Computed values

compound  space group  case  theory  remark  ΔE_f [eV/atom]  measured
rock-salt PbSe  Fm-3m  started as Pnma  PET-MAD-S 1.6 (machine-learned potential)  doubtful: it includes the strain energy of another functional's geometry  -0.69  formation enthalpy -102.9 kJ/mol (298 K)